DFT results

tetragonal TiPt2Ni [P4/mmm] | DFT-HSE06 | cell volume per atom 13.8 Å³/atom
hexagonal YMo2B6 [P6/mmm] | DFT-r2SCAN | cell volume per atom 9.6 Å³/atom
orthorhombic Rb3K3Hg3Te2Se [Imm2], at p = 1 GPa | r2SCAN+SOC | cell volume per atom 34.3 Å³/atom
tetragonal LaCo2B2 [I4/mmm] | DFT (LDA) | cell volume per atom 12.5 Å³/atom
TaMoS4 [P1] | HSE06+D3(BJ) | cell volume per atom 17.3 Å³/atom
cubic LiZrRuSb [F-43m] | vdW-DF-cx | cell volume per atom 16.6 Å³/atom
tetragonal AgLaZnIn2 [I-4m2] | PBEsol+D3(BJ) | cell volume per atom 22.2 Å³/atom
tetragonal InGa2N3 [I-4m2] | DFT-PBEsol | cell volume per atom 12.6 Å³/atom
rhombohedral KF3 [R-3m] | WC | cell volume per atom 14.9 Å³/atom
3R-NbS2 | DFT (LDA) | cell volume per atom 18.0 Å³/atom
cubic BaSrAgBi [F-43m], biaxially strained by +3% in the (111) plane | AM05 | cell volume per atom 35.1 Å³/atom
BaZnGa2Al [I-4m2] | optPBE-vdW | cell volume per atom 22.9 Å³/atom
TaNbNi [Ima2] | DFT-r2SCAN | cell volume per atom 15.5 Å³/atom
zinc blende BeS, biaxially strained by -1.5% in the (001) plane | MS-PBEl | cell volume per atom 14.3 Å³/atom
orthorhombic ReMoB2 [Amm2] | SOGGA11 | cell volume per atom 10.4 Å³/atom
rhombohedral In7PAs6 [R3m] | DFT-PBEsol | cell volume per atom 27.8 Å³/atom